1. amorphous In-Zn oxide (In:Zn = 1:5), Zn atom (bonded to 4 O; 3.59 Å from the defect) at interstitial H (charge -1; as a hydroxyl; nearest metals Zn at 2.4 Å, Zn at 2.5 Å, In at 2.6 Å, Zn at 2.7 Å and In at 2.9 Å): DFT-r2SCAN (remark: such values missed their lab check; a learned potential made the glass; it may ionize in a larger cell; metals trap two of the electrons, and in HSE06 such forms are almost never as stable as charge +1) quadrupole coupling C_Q of ⁶⁷Zn 19.0 MHz, field-gradient asymmetry η 0.61
2. amorphous InGaZnO4 (a-InGaZnO4), Zn atom (neighbours O at 1.93, 2.06, 2.11 and 2.44 Å; H at 1.71 Å; nearest metal Zn at 2.72 Å; 1.71 Å from the defect) at an O vacancy holding two H (charge 0; as two H on metals; the missing O was bonded to 2 In, 1 Ga and 1 Zn; nearest metals Ga at 2.1 Å, In at 2.2 Å, Zn at 2.3 Å, In at 2.5 Å and Zn at 3.2 Å): HSE06 on r2SCAN geometries (remark: such values missed their lab check; a learned potential made the glass) quadrupole coupling C_Q of ⁶⁷Zn -14.8 MHz, field-gradient asymmetry η 0.46
3. non-crystalline In-Zn oxide of metal composition In:Zn = 1:3, Zn atom (bonded to 4 O; 3.32 Å from the defect) at interstitial H (charge -1; as a hydroxyl; nearest metals Zn at 2.2 Å, In at 2.4 Å, Zn at 2.5 Å, In at 2.6 Å and Zn at 2.6 Å): LAK on r2SCAN geometries (remark: such values missed their lab check; a learned potential made the glass; it may ionize in a larger cell; metals trap two of the electrons, and in HSE06 such forms are almost never as stable as charge +1; includes a lasting rearrangement of the glass) quadrupole coupling C_Q of ⁶⁷Zn -8.0 MHz
4. amorphous In-Ga-Zn oxide (In:Ga:Zn = 3:1:2), Zn atom (bonded to 4 O; 3.62 Å from the defect) at an O vacancy (charge +2; the missing O was bonded to 3 In and 1 Zn; nearest metals In at 2.4 Å, In at 2.5 Å, In at 2.6 Å, Zn at 2.8 Å and In at 3.5 Å): DFT-r2SCAN (remark: such values missed their lab check; a learned potential made the glass; the sign means little, as η is near 1) quadrupole coupling C_Q of ⁶⁷Zn -15.7 MHz, field-gradient asymmetry η 0.93
5. amorphous InGaZnO_x (In/Ga/Zn molar ratio 1/1/2), Zn atom (bonded to 4 O; 3.57 Å from the defect) at an O vacancy (charge 0; the missing O was bonded to 1 Ga and 2 Zn; nearest metals Ga at 1.5 Å, Zn at 1.6 Å, Zn at 2.0 Å, Zn at 3.5 Å and Zn at 3.6 Å): LAK on r2SCAN geometries (remark: such values missed their lab check; a learned potential made the glass) quadrupole coupling C_Q of ⁶⁷Zn -15.6 MHz
6. amorphous InGaZnO_x (In/Ga/Zn molar ratio 1/3/6), Zn atom (bonded to 4 O at 1.90 to 2.16 Å), defect-free, melt-quenched sample 3: HSE06 on r2SCAN geometries (remark: such values missed their lab check; a learned potential made the glass) quadrupole coupling C_Q of ⁶⁷Zn 32.3 MHz
7. amorphous In-Ga-Zn oxide (In:Ga:Zn = 1:1:4), Zn atom (bonded to 4 O; 3.92 Å from the defect) at an O vacancy holding two H (charge +2; as one H on metal and a hydroxyl; the missing O was bonded to 4 Zn; nearest metals Zn at 2.0 Å, Zn at 2.3 Å, Zn at 2.3 Å, Zn at 2.3 Å and Zn at 3.5 Å): DFT-r2SCAN (remark: such values missed their lab check; a learned potential made the glass) quadrupole coupling C_Q of ⁶⁷Zn -16.3 MHz, field-gradient asymmetry η 0.47
8. amorphous InGaZnO_x (In/Ga/Zn molar ratio 1/3/2), Zn atom (bonded to 4 O; 3.82 Å from the defect) at interstitial H (charge -1; as a hydroxyl; nearest metals Ga at 2.4 Å, Ga at 2.5 Å, Zn at 2.6 Å, Zn at 2.7 Å and In at 2.8 Å): LAK on r2SCAN geometries (remark: such values missed their lab check; a learned potential made the glass; metals trap two of the electrons, and in HSE06 such forms are almost never as stable as charge +1) quadrupole coupling C_Q of ⁶⁷Zn 27.2 MHz